DFT results

GaN(10-10) surface with one NH2 on every surface Ga atom and one H on every surface N atom, etch step *Ga + *NH2 + HF(g) + NH3(g) → *Ga-F + NH3(g) + NH3(g) (HF turning NH2 into NH3, with NH3 as the proton's relay), 0.99 nm² cell by r²SCAN+rVV10 → E_coads(with ZPE) − E_coads(without ZPE) for both molecules before reaction 0.15 eV, change in zero-point energy from isolated reactants to isolated products 0.02 eV